Q: What does PBEsol give for the band of the Si-O stretch of OH bonded to Si (mixed with the motion of the slab's own bonds; 2 modes per cell) at the reacting site before the step O-HfBr3* + NH3 → O-HfBr2(NH2)* + HBr (earlier: HfBr4 binds at O-H and loses Br as HBr) on α-cristobalite SiO2(101) surface with 4.9 single silanol groups per nm² (A_cell = 1.6 nm²) (remark: not checked against measurements)?
A: The infrared intensity (per cell, field normal to the surface) is 7.9 km/mol.

Task: estimate the PBEsol result for the band of the wag of GeH2 bonded to Ge and Si (mixed with the bend of SiH bonded to three Si; one mode per cell) at the reacting site after the step Ge2H6(g) → Ge2H5* + H* (at two bonded surface atoms (bare Si and bare Si)) on otherwise H-covered Si(110) (1.3 nm² cell) (remark: not checked against measurements; the product may have lower forms; rough, from few k-points).
Answer: infrared intensity (per cell, summed over both in-plane directions) 190 km/mol

Task: estimate the r2SCAN+rVV10 result for the band of the bend of CH bonded to two C and two Mo (mixed with the C-C stretch of CH bonded to two C and two Mo; C-C stretch of CH bonded to two C and Mo; the 2nd highest in wavenumber of 7 such; one mode per cell) at the reacting site before the step C5H5* → C5H4* + H* (earlier: Cp is adsorbed alone) on bare (110)-oriented Mo (A_cell = 1.1 nm²) (remark: not checked against measurements).
Answer: infrared intensity (per cell, field normal to the surface) 0.0 km/mol

Q: What does PBEsol give for the band of the symmetric N-H stretch of weakly hydrogen-bonded NH2 bonded to Si (2 modes per cell) at the reacting site after the step N-H* + Mo(NtBu)2(NMe2)2 → N-Mo(NtBu)2(NMe2)* + HNMe2 on β-Si3N4(0001) with 6.0 NH2 and 6.0 NH per nm² (1.5 nm² cell) (remark: not checked against measurements; the product may have lower forms; rough, from few k-points)?
A: The infrared intensity (per cell, summed over both in-plane directions) is 26 km/mol.

Task: estimate the rev-vdW-DF2 result for the band of the antisymmetric W-F stretch of F bonded to W (mixed with the Ga-O stretch of OH bonded to Ga and In; 2 modes per cell) at the reacting site after the step O-H* + O-WF5* → (O)2WF4* + HF (earlier: WF6 binds at O-H and loses F as HF) on a-InGaZnO4 (6.9 OH/nm²) (A_cell = 1.2 nm²) (remark: not checked against measurements; one small patch, and a learned potential made the glass; the product may have lower forms).
Answer: infrared intensity (per cell, field normal to the surface) 12 km/mol

Task: estimate the PBEsol result for the band of the bend of OH bonded to two Hf (the 3rd highest in wavenumber of 4 such; one mode per cell) at the reacting site before the step O-H* + HfCl4 → O-HfCl3* + HCl on amorphous HfO2 with 6.7 OH per nm² (1.2 nm² cell) (remark: not checked against measurements; one small patch, and a learned potential made the glass).
Answer: infrared intensity (per cell, field normal to the surface) 30 km/mol

Q: What does r2SCAN+rVV10 give for the band of the rock of CH3 bonded to N (the 2nd highest in wavenumber of 4 such; one mode per cell) at the reacting site after the step SiMe3(NMe2) → SiMe3* + NMe2* on bare (110)-oriented Cu (A_cell = 1.1 nm²) (remark: not checked against measurements; the product may have lower forms)?
A: The infrared intensity (per cell, field normal to the surface) is 0.0 km/mol.

Q: What does rev-vdW-DF2 give for the band of the rock of NH2 bonded to two Ru (2 modes per cell) at the reacting site after the step N2H4 → NH2* + NH2* (N2H4 dissociates at its N-N bond) on bare (0001)-oriented Ru (A_cell = 1.0 nm²) (remark: not checked against measurements; the product may have lower forms)?
A: The infrared intensity (per cell, field normal to the surface) is 0.0 km/mol.

Task: estimate the r2SCAN+rVV10 result for the band of the Ru-C stretch of C bonded to O and Ru (one mode per cell) at the reacting site after the step Ru(dmbd)(CO)3 → Ru(dmbd)(CO)2* + CO (dmbd = 2,3-dimethylbutadiene) on α-Al2O3(0001) (hydroxylated, bridging OH: 15.3 nm⁻²) (A_cell = 1.4 nm²) (remark: not checked against measurements; the product may have lower forms; less sure, as it couples to atoms that were held).
Answer: infrared intensity (per cell, field normal to the surface) 1.2 km/mol

Q: What does PBEsol give for the band of the twist of CH2 bonded to C and N (3 modes per cell) at the reacting site after the step Ge-H* + Hf(NEtMe)4 → Ge-Hf(NEtMe)3* + HNEtMe on dimerized Ge(100) slab (2×1 reconstruction, one terminal H per dimer atom) (A_cell = 1.3 nm²) (remark: not checked against measurements; the product may have lower forms)?
A: The infrared intensity (per cell, field normal to the surface) is 0.6 km/mol.

Task: estimate the PBEsol result for the band of the rock of CH3 bonded to Ir (2 modes per cell) at the reacting site after the step SiMe3* → SiMe2* + Me* (earlier: SiMe3(NMe2) dissociates at its bond to NMe2) on bare (111)-oriented Ir (A_cell = 1.0 nm²) (remark: not checked against measurements; the product may have lower forms).
Answer: infrared intensity (per cell, field normal to the surface) 0.2 km/mol